- monoclinic Hf$_{3}$ZrS$_{6}$Se$_{2}$ (space group C2/m): vdW-DF hole mass (harmonic mean over directions) 0.320 m_e
- orthorhombic PdNiAuIn (space group Pmmm): rev-vdW-DF2 (remark: doubtful) mean Fermi velocity 4.215 10⁵ m/s